DFT results

rSCAN run on titanium disulfide (TiS2) (Pa-3) (remark: doubtful: it includes the strain energy of another functional's geometry) finished: E − E_1T = 320.9 meV per atom